DFT results

* C18H10F2N2O4 in P-1, at 2 GPa: DFT (LDA) computed band gap 0.00 eV
* AuCu3 in Pmm2, no. 25: DFT-HSE06 computed band gap 0.00 eV [lab value: AuCu3 (phase not stated): band gap = 0 eV (metallic, no gap)]
* Au3Cu4In2 in C2/m: DFT-HSE06 computed band gap 0.00 eV
* HfTiNi2Si2 in Amm2, -1.5% biaxial strain in the (001) plane: MGGAC computed band gap 0.00 eV
* AgGaOS in P21/c, no. 14: evGW0@r2SCAN computed band gap 2.14 eV
* C14 Cr2Ta: AM05 computed band gap 0.00 eV
* BaF6MnZn in P312, no. 149: B3LYP computed band gap 4.80 eV
* Ag2InAlSSe3 in P1: DFT-PBEsol computed band gap 0.59 eV
* VMoS2Te2 in R3m: PBEsol+DMFT computed band gap 0.00 eV
* Nb2O5 in C2/m, +3% shear strain between [001] and [010]: DFT-r2SCAN computed band gap 2.98 eV [lab value: unstrained Nb2O5 (amorphous): band gap = 3.4 eV]
* La3LuPt4Sn2 in Amm2: DFT-HSE06 computed band gap 0.00 eV
* Fe7Pd9 in I4/mmm, no. 139, +0.5% biaxial strain in the (110) plane: DFT-HSE06 (remark: not the ground state) computed band gap 0.00 eV
* As5P, two-dimensional (2D) nanosheet, +3% biaxial strain in its plane: DFT-HSE06 computed band gap 0.94 eV
* C6F4I2 in P21/c, no. 14, at 1.5 GPa: HSE12 computed band gap 4.42 eV
* AgC8CuN6 in Cm, no. 8: HSE06+D3(BJ) computed band gap 4.19 eV
* CSi8Sn in R3m, no. 160, at 3 GPa: DFT-r2SCAN computed band gap 0.00 eV